We ran r2SCAN on a calcium–beryllium defect pair (Ca_Ga–Be_i) in gallium nitride (GaN) (charge +1, C1 but nearly Cs symmetry, atom: the defect's Be, with 3 N and 5 Ga as neighbours) (remark: further local modes may be missing) and found that its on-site force constant (stiffest axis, with all other atoms held) is 25.4 eV/Å², its on-site force constant (middle axis, with all other atoms held) is 16.6 eV/Å² and its on-site force constant (softest axis, with all other atoms held) is 8.73 eV/Å².

We ran r2SCAN on Al on Y's site in cubic Y2O3 (Ia-3) (charge 0, C2 symmetry, atom: the defect's Al, with 4 O as neighbours) and found that its on-site force constant (stiffest axis, with all other atoms held) is 17.3 eV/Å², its on-site force constant (middle axis, with all other atoms held) is 16.4 eV/Å² and its on-site force constant (softest axis, with all other atoms held) is 15.7 eV/Å².

When P on Si's site next to Y on Hf's site in HfSiO4 (I41/amd) (charge -2, C1 symmetry, atom: the defect's P, with 3 O and 1 Si as neighbours) is calculated with r2SCAN, the on-site force constant (stiffest axis, with all other atoms held) is 62.6 eV/Å², the on-site force constant (middle axis, with all other atoms held) is 41.9 eV/Å² and the on-site force constant (softest axis, with all other atoms held) is 37.6 eV/Å².

We ran r2SCAN on a nitrogen–zirconium defect pair (N_O–Zr_Hf) in ferroelectric orthorhombic hafnia (charge +3, at a 3-fold site of O, C1 symmetry, atom: the defect's N, with 2 O, 1 Zr and 2 Hf as neighbours) and found that its on-site force constant (stiffest axis, with all other atoms held) is 33.2 eV/Å², its on-site force constant (middle axis, with all other atoms held) is 24.9 eV/Å² and its on-site force constant (softest axis, with all other atoms held) is 11.6 eV/Å².

When S on C's site next to S on C's site in C (Fd-3m) (charge +2, C3v symmetry, atom: the defect's S with the shorter distance to its nearest C, with 3 C and 1 S as neighbours) is calculated with r2SCAN, the on-site force constant (stiffest axis, with all other atoms held) is 64.5 eV/Å², the on-site force constant (middle axis, with all other atoms held) is 63.0 eV/Å² and the on-site force constant (softest axis, with all other atoms held) is 28.8 eV/Å².

When a beryllium–iron defect pair (Be_Ga–Fe_Ga) in beta-gallium(III) oxide (charge 0, at a 6-fold site of Ga and a 4-fold site of Ga, C1 symmetry, atom: the defect's Be, with 3 O as neighbours) is calculated with r2SCAN, the on-site force constant (stiffest axis, with all other atoms held) is 21.0 eV/Å², the on-site force constant (middle axis, with all other atoms held) is 16.9 eV/Å² and the on-site force constant (softest axis, with all other atoms held) is 4.53 eV/Å².

When a chlorine–gallium defect pair (Cl_C–Ga_Si) in 4H-silicon carbide (No. 186) (4H polytype, charge 0, Cs symmetry, atom: the defect's Cl, with 3 Si and 1 Ga as neighbours) is calculated with r2SCAN, the on-site force constant (stiffest axis, with all other atoms held) is 12.6 eV/Å², the on-site force constant (middle axis, with all other atoms held) is 11.9 eV/Å² and the on-site force constant (softest axis, with all other atoms held) is 9.04 eV/Å².

We ran r2SCAN on a gallium–sulfur defect pair (Ga_Si–S_O) in alpha-quartz silica (charge +2, C1 symmetry, atom: the defect's S, with 1 O and 1 Si as neighbours) and found that its on-site force constant (stiffest axis, with all other atoms held) is 34.1 eV/Å², its on-site force constant (middle axis, with all other atoms held) is 11.5 eV/Å² and its on-site force constant (softest axis, with all other atoms held) is 2.89 eV/Å².

We ran r2SCAN on F on O's site next to Si on Hf's site in HfZrO4 (Pc) (polar orthorhombic phase, Hf and Zr in alternate (001) planes, charge -1, at a 4-fold site of O, C1 symmetry, atom: the defect's Si, with 3 O as neighbours) and found that its on-site force constant (stiffest axis, with all other atoms held) is 21.4 eV/Å², its on-site force constant (middle axis, with all other atoms held) is 16.6 eV/Å² and its on-site force constant (softest axis, with all other atoms held) is 13.2 eV/Å².

We ran r2SCAN on a nitrogen–oxygen defect pair (N_S–O_S) in 2H-molybdenum disulphide (No. 194) (2H polytype, at the measured lattice, charge -1, C3v symmetry, atom: the defect's N, with 3 Mo and 1 O as neighbours) and found that its on-site force constant (stiffest axis, with all other atoms held) is 19.2 eV/Å², its on-site force constant (middle axis, with all other atoms held) is 14.1 eV/Å² and its on-site force constant (softest axis, with all other atoms held) is 13.9 eV/Å².

We ran r2SCAN on an oxygen–oxygen defect pair (O_P–O_P) in gallium phosphide (GaP) (charge +2, C2v symmetry, atom: the other of the defect's two O, with 3 Ga as neighbours) and found that its on-site force constant (stiffest axis, with all other atoms held) is 10.3 eV/Å², its on-site force constant (middle axis, with all other atoms held) is 9.13 eV/Å² and its on-site force constant (softest axis, with all other atoms held) is 4.29 eV/Å².

When Te on As's site next to interstitial H in zinc-blende AlAs (F-43m) (charge 0, C3v symmetry, atom: the defect's H, with 1 Al as neighbours) is calculated with r2SCAN, the on-site force constant (stiffest axis, with all other atoms held) is 8.77 eV/Å², the on-site force constant (middle axis, with all other atoms held) is 1.96 eV/Å², the on-site force constant (softest axis, with all other atoms held) is 1.95 eV/Å² and the harmonic zero-point energy with H less that with D is 54 meV.

We ran r2SCAN on interstitial N next to interstitial N in wurtzite AlN (P63mc) (charge 0, C1 symmetry, atom: the other of the defect's two N, with 2 N and 3 Al as neighbours) and found that its on-site force constant (stiffest axis, with all other atoms held) is 66.4 eV/Å², its on-site force constant (middle axis, with all other atoms held) is 51.1 eV/Å² and its on-site force constant (softest axis, with all other atoms held) is 11.0 eV/Å².

We ran r2SCAN on an aluminum–iron defect pair (Al_Si–Fe_i) in silicon (Si) (charge +1, Cs symmetry, atom: the defect's Al, with 4 Si and 1 Fe as neighbours) and found that its on-site force constant (stiffest axis, with all other atoms held) is 16.9 eV/Å², its on-site force constant (middle axis, with all other atoms held) is 8.23 eV/Å² and its on-site force constant (softest axis, with all other atoms held) is 7.00 eV/Å².

When an indium–hydrogen defect pair (In_Cd–H_i) in cadmium telluride (CdTe) (charge 0, C3v symmetry, atom: the defect's H, with 1 In as neighbours) is calculated with r2SCAN, the on-site force constant (stiffest axis, with all other atoms held) is 9.47 eV/Å², the on-site force constant (middle axis, with all other atoms held) is 1.16 eV/Å², the on-site force constant (softest axis, with all other atoms held) is 1.15 eV/Å² and the harmonic zero-point energy with H less that with D is 49 meV.

When nitrogen incorporated on the oxygen sublattice in cubic scandia (charge +2, C1 symmetry, atom: the defect's N, with 1 O and 3 Sc as neighbours) is calculated with r2SCAN, the on-site force constant (stiffest axis, with all other atoms held) is 32.1 eV/Å², the on-site force constant (middle axis, with all other atoms held) is 12.6 eV/Å² and the on-site force constant (softest axis, with all other atoms held) is 2.78 eV/Å².